Simulation summary

* the Au adatom on Al/Au-terminated P21/m AuAl(10-1), ideal cut, lowest-energy termination, cell with β = 92°: RPBE (remark: the same calculation in r2SCAN missed its lab check on pure metals' adatoms; may depend on the cell's size; this ideal face wouldn't be stable in equilibrium) migration energy along [010] 0.37 eV, migration barrier along [010] relative to the lowest metastable state on the path 0.13 eV
* the reaction CH2CCH2* → CH2C* + CH2* on Si-terminated IrSi(011) (axes b < a < c): harmonic transition-state theory on RPBE//rev-vdW-DF2 lg(k_fwd/s⁻¹) at 200 °C 3.6, lg(k_fwd/s⁻¹) at 300 °C 5.2, lg(k_fwd/s⁻¹) at 400 °C 6.4, lg(k_rev/s⁻¹) at 300 °C, site-normalised, unit coverages 7.3, log₁₀ of the surface reaction probability per collision from the gas phase at 300 °C -5.6
* AlMe2Cl adsorbed on hydroxylated bixbyite In2O3(111), with 3.4 bridging OH per nm², coverage 0.56 per nm², intact: HSE06-D3//r²SCAN+rVV10 (remark: not checked against measurements; at best metastable, as a reacted form is lower in r2SCAN+rVV10) adsorption energy referenced to half a gas-phase [AlMe2Cl]2 molecule -2.11 eV
* gaseous TaEtCl3, name: trichloro(ethyl)tantalum: ωB97X-D3(BJ) energy of zero-point vibrations 1.844 eV
* the gas-phase reaction BBr3(PMe3) → BBr3 + PMe3: a collision-limit estimate on PBE0-D3(BJ) (remark: not checked against measurements) maximum possible log10 k∞ at 200 °C, k∞ in s⁻¹ 1.0, maximum possible log10 k∞ at 300 °C, k∞ in s⁻¹ 4.1, maximum possible log10 k∞ at 400 °C, k∞ in s⁻¹ 6.2
* CCN adsorbed on the Al/Ni-terminated NiAl(110) surface: optB88-vdW//rev-vdW-DF2 (remark: the same calculation in rev-vdW-DF2 missed its lab check) formation energy relative to CH4(g), NH3(g) and H2(g) 4.30 eV
* the gas-phase dissociative electron attachment e⁻ + Hf(SH) → Hf + SH⁻: CCSD(T)//ωB97X-D3(BJ) (remark: not checked against measurements; an atom's spin-orbit lowering may be too small; the neutral has a lower form) reaction threshold energy from thermochemistry at 0 K 1.56 eV
* cubic BAs in F-43m, interstitial Fe: HSE shortest Fe–B separation, defect charge +1 2.09 Å
* magnesium- and hafnium-codoped wurtzite AlN, with 8.33% and 8.33% of cation sites occupied, respectively, stress-free, one quasi-random Al40Mg4Hf4N48 cell, single domain: HSE (remark: the same calculation in r2SCAN+rVV10 missed its lab check) 33 component of the piezoelectric strain tensor d 9.1 pm/V, 31 component of the piezoelectric strain tensor d -3.5 pm/V, 15 component of the piezoelectric strain tensor d -2.8 pm/V, effective thin-film piezoelectric constant d33,f, clamped in plane, along c 6.40 pm/V
* Si(100)-p(2×2) (clean, buckled dimers), surface Si atom (bonded to 3 Si, and to N of the adsorbate; 0.3 Å below the adsorbate-free surface's top heavy atom) beside the adsorbed product of the step HfCp(NMe2)3 → Hf(C5H5)(NMe2)2* + NMe2*, coverage 0.85 per nm²: r²SCAN+rVV10 (remark: the product may have lower forms) shortest Si-Si bond distance 2.38 Å, maximum Si–Si bond length 2.40 Å, distance from surface Si to the bonded N atom of the adsorbate 1.87 Å
* amorphous Ga2O3, O atom (bonded to 3 Ga; 2.88 Å from the defect) at an O vacancy (charge 0; the missing O was bonded to 3 Ga; nearest metals Ga at 1.5 Å, Ga at 1.6 Å, Ga at 2.2 Å, Ga at 3.4 Å and Ga at 3.5 Å): LAK on r²SCAN geometries (remark: such values missed their lab check; a learned potential made the glass) ¹⁷O quadrupole coupling C_Q (eQV_zz/h) 5.68 MHz
* bare TiN(100) surface, reaction Ru(EtCp)2 → C14H17Ru* + H* (by C-H scission, on the surface's metal atoms; Ru(EtCp)2 = bis(ethylcyclopentadienyl)ruthenium) at a full inhibitor layer of isopropanol (bound by iPrOH → C3H7O* + ½ H2; 5.0 per nm²), less one molecule per cell,, 1.78 nm² cell, gas at 10 Pa: transition-state theory on rev-vdW-DF2//r²SCAN+rVV10 (remark: not checked against measurements; with estimated vibrations) Arrhenius activation energy of the reaction from the adsorbed state at 250 °C 2.11 eV, log10 of the first-order rate constant for reaction of the adsorbed species, in s⁻¹, at 250 °C -6.8, log10 of the rate constant of the reverse reaction in s⁻¹ at 250 °C 5.2, log10 of the reaction probability at 250 °C -19.6
* SiHBr3_ads → SiHBr2_ads + Br_ads on silicon-terminated tetragonal MoSi2(112): harmonic transition-state theory on optB88-vdW//rev-vdW-DF2 (remark: the same calculation in rev-vdW-DF2 missed its lab check on barriers) lg(k_fwd/s⁻¹) at 200 °C 8.1, lg(k_fwd/s⁻¹) at 300 °C 8.9, lg(k_fwd/s⁻¹) at 400 °C 9.4, lg(k_rev/s⁻¹) at 300 °C, site-normalised, unit coverages -3.9, log₁₀ of the surface reaction probability per collision from the gas phase at 300 °C -2.9
* the gas-phase dissociative electron attachment e⁻ + Si(NMe2)3(OEt) → Si(NMe2)3 + OEt⁻: r²SCAN-D4//ωB97X-D3(BJ) (remark: not checked against measurements) reaction threshold energy from thermochemistry at 0 K 3.28 eV
* AlH(CH3)2 + Si2H6 → AlH2(CH3) + CH3SiH2SiH3 (gas-phase ligand exchange): CCSD(T)//ωB97X-D3(BJ) (remark: not checked against measurements) activation enthalpy at 298 K relative to the separated reactants on the singlet surface 91.7 kJ/mol
* HfO2 in Pca21, C on O's site next to a vacancy of O, in the lowest form on its migration path: GGA-PBEsol (remark: a rival form or path lies close; not checked against measurements) defect relaxation volume for q = 0 4.1 Å3
* fluorinated anatase TiO2(101), with 10.3 F per nm², reaction Ti* + 4 F* + 2 SiCl4(g) → Ti vacancy + TiF2Cl2(g) + 2 SiFCl3(g) at a top Ti atom (originally bonded to 4 O and 2 F), 1.16 nm² cell: r²SCAN+rVV10 (remark: this method missed its lab check on which materials etch) overall energy of reaction per atom etched 2.96 eV
* gaseous SiH(OH)3, name: trihydroxysilane: binary-encounter-Bethe (BEB) theory on Hartree-Fock orbitals with an ωB97M-V threshold (remark: not checked against measurements; its ionization threshold is unsure) electron-impact total ionization cross section (TICS) at 12 eV 0.0185 Å², electron-impact total ionization cross section (TICS) at 15 eV 0.350 Å², electron-impact total ionization cross section (TICS) at 20 eV 1.72 Å², electron-impact total ionization cross section (TICS) at 30 eV 4.32 Å², electron-impact total ionization cross section (TICS) at 50 eV 6.82 Å², electron-impact total ionization cross section (TICS) at 70 eV 7.68 Å²
* indium gallium zinc oxide InGaZnO4 in P2/m, #10, Li_Zn–V_O center, with its cations ordered, on the O site with 3 In + 1 Zn neighbours at a mean 2.12 Å, net spin 1 μB at charge 0 and 0 μB at charge -1: HISS (remark: one charge is never the lowest (negative U); such values missed their lab check) full width at half maximum of the emission band at 0 K for hole capture at charge -1 0.47 eV
* CH3N(ads) → CH3(ads) + N(ads) on HfN(100) (Hf/N termination): r²SCAN+rVV10//rev-vdW-DF2 (remark: the same calculation in rev-vdW-DF2 missed its lab check; the program warned about an electronic state) reaction barrier measured from the adsorbed reactant 2.09 eV
* amorphous In-Ga-Zn oxide (In:Ga:Zn = 2:2:1), Ga atom (bonded to 4 O at 1.80 to 1.89 Å), defect-free, quenched sample 7: r²SCAN (remark: such values missed their lab check; a learned potential made the glass) C_Q(⁷¹Ga) -14.6 MHz, asymmetry parameter η of the electric field gradient tensor 0.18
* an isolated pair of neutral K and Mn atoms, lowest electronic state found, spin-unrestricted: scalar-relativistic CCSD(T) (remark: unlike r2SCAN's) net number of unpaired spins at a separation of 3 Å 6
* reactant complex for the gas-phase reaction of HfCl4 with Si(O)(OSiH3)2 to form Hf(OSiCl(OSiH3)2)Cl3, singlet; second reactant: a molecular model of a silanone, which is an Si=O; surface modeled: silica: r²SCAN-D4//ωB97X-D3(BJ) (remark: not checked against measurements) relative enthalpy ΔH at 298 K (isolated reactants taken as zero) -89.6 kJ/mol
* BN in F-43m, C on N's site at the intrinsic stacking fault on (111), charge -1: HSE06 on r²SCAN geometries (remark: not checked against measurements) dopant segregation energy at the site closest to the fault plane, taken from the side of the polar fault with the lower dopant energy, negative values meaning segregation is favored 0.020 eV, minimum segregation energy over sites near the planar fault, for the side of the polar fault on which the defect has the lower energy, negative if bound to the fault -0.029 eV
* N at the coincidence interface of Mo(110) with N-terminated TiN(111), one solute atom per 0.98 nm², matched at 14:13 surface cells, rotated by 0.8°, TiN strained by 0.2% and -2.7%: r²SCAN (remark: not checked against measurements; an idealized interface, with no sites tried inside the TiN; the fracture surfaces are metastable) bulk-to-free-surface segregation energy of an interstitial solute in molybdenum, onto the Mo fracture surface (negative ⇒ segregation favoured) -2.87 eV
* zinc-blende GaSb in F-43m, Ge on Sb's site, charge -1, no free-carrier scattering, 1e20 defects/cm³: PBEsol (partly with r²SCAN force constants) + T-matrix and Boltzmann transport (remark: the same calculation in r2SCAN missed its lab check on dopants that give free carriers; the host's gap nearly or wholly closes in this functional) average phonon-defect relaxation rate 1/τ at 0.5 THz, mass mismatch only 0.011 ns⁻¹, average phonon-defect relaxation rate 1/τ at 1 THz, mass mismatch only 0.24 ns⁻¹, average phonon-defect relaxation rate 1/τ at 1.5 THz, mass mismatch only 3.5 ns⁻¹, average phonon-defect relaxation rate 1/τ at 2 THz, mass mismatch only 7.8 ns⁻¹, average phonon-defect relaxation rate 1/τ at 3 THz, mass mismatch only 2.9 ns⁻¹
* gaseous Y(EtCp), name: (ethylcyclopentadienyl)yttrium: ωB97M-V without VV10//ωB97X-D3(BJ) (remark: a ground state's spin is unsure) total dipole moment 1.35 D
* α-quartz SiO2 in P3221, Sn on Si's site next to a vacancy of O, charge +1, spin 1/2, about C1 symmetry, nucleus: Sn with 3 O at 1.93 to 1.95 Å, part of the defect and with the most spin: HSE (remark: this charge is never the stable one; the isotropic part lacks core polarization) ¹¹⁹Sn isotropic hyperfine parameter -13109 MHz, anisotropic ¹¹⁹Sn hyperfine coupling constant b (A∥ = a + 2b) -359 MHz
* gallium nitride GaN, Na_Ga, charge -1, spin 1/2, about Cs symmetry: PBEsol on HSE06 geometries integrated spin density summed over all Ga sites 0.00 electrons, integrated spin density summed over all N sites 0.98 electrons, integrated spin density summed over all Na sites 0.02 electrons
* polar orthorhombic (Pca21) ZrO2 with Ca on 3.12% of the cation sites and compensating vacancies on 1.56% of the O sites, (111) film at 0% biaxial strain, one quasi-random Zr31CaO63 cell: r²SCAN+rVV10 calculated density 5.902 g cm⁻³, effective infrared-active mode frequency 301 1/cm
* gaseous CoMe(CO)2, name: dicarbonyl(methyl)cobalt: binary-encounter-Bethe (BEB) theory on Hartree-Fock orbitals with an ωB97M-V threshold (remark: not checked against measurements; its ionization threshold is unsure; Hartree-Fock's electronic state may differ from DFT's) electron-impact total ionization cross section (TICS) at 10 eV 0.174 Å², electron-impact total ionization cross section (TICS) at 12 eV 0.554 Å², electron-impact total ionization cross section (TICS) at 15 eV 1.27 Å², electron-impact total ionization cross section (TICS) at 20 eV 2.93 Å², electron-impact total ionization cross section (TICS) at 30 eV 6.16 Å², electron-impact total ionization cross section (TICS) at 50 eV 9.33 Å²
* wurtzite AlN with Gd on 16.7% of the cation sites, (0001) film at +1% biaxial strain, one quasi-random Al40Gd8N48 cell: r²SCAN+rVV10 average Bader charge per Al atom 2.49 e, average Bader charge per Gd atom 1.88 e, average Bader charge per N atom -2.38 e